Computed values

- polar orthorhombic (Pca21) HfO2 with In on 6.25% of the cation sites and compensating vacancies on 1.56% of the O sites, (111) film at 0% biaxial strain, one quasi-random Hf30In2O63 cell, uniform polarization reversal with oxygen crossing the cation planes, through Pbcm: DFT-LDA (remark: not checked against measurements) switching barrier 182.6 meV per formula unit, energy of the reversed state relative to the start, with the dopants left in place 12.5 meV per formula unit, spontaneous polarization (half the charge switched along c) 67.8 μC/cm²
- single Zn adatom at a close-packed step of Ag(100): transition-state theory on r2SCAN+rVV10 (remark: this method missed its lab check on barriers) rate per path of hopping on the terrace (25 °C) 690000 s⁻¹, rate per path of hopping on the terrace (100 °C) 1.6e+07 s⁻¹, rate per path of hopping on the terrace (250 °C) 5.8e+08 s⁻¹, rate per path of hopping on the terrace (400 °C) 4.3e+09 s⁻¹